DFT results

cubic AsB [#216], H(As), charge -1, 1 unpaired electron, H relaxed off the site / r2SCAN meta-GGA / interatomic distance between H and the closest of the boron atoms neighboring it or its unrelaxed position 1.19 Å / longitudinal spring constant between hydrogen and its nearest boron atom among the neighbors of its relaxed and initial positions 21.3 eV/Å² / interatomic distance between H and the closest of the arsenic atoms neighboring it or its unrelaxed position 2.67 Å / longitudinal spring constant between hydrogen and its nearest arsenic atom among the neighbors of its relaxed and initial positions 1.1 eV/Å² / d(H–B) for the 2nd–3rd closest B neighboring H or its starting site 2.68 Å / spring constant for stretching between hydrogen and each of the 2nd through 3rd closest boron atoms adjacent to it or to its initial position 0.1 eV/Å²